Simulation summary

4H-CSi (P63mc), chlorine-on-carbon substitution neighboring a vanadium-on-silicon substitution, 4H polytype, charge +2, spin 1, on the quasi-cubic site of C and the quasi-cubic site of Si, about C3v symmetry, nucleus: C with 3 Si at 1.84 to 1.85 Å and 1 V at 1.98 Å, 1.98 Å from the atom with the most spin, mean of 3 alike
functional: DD-PBE0 on HSE06 geometries
isotropic HFCC for ¹³C: -9.85 MHz
axial component b of the carbon-13 hyperfine tensor (A∥ = a + 2b): 1.71 MHz
net unpaired spin inside the atomic Voronoi polyhedron: 0.008 electrons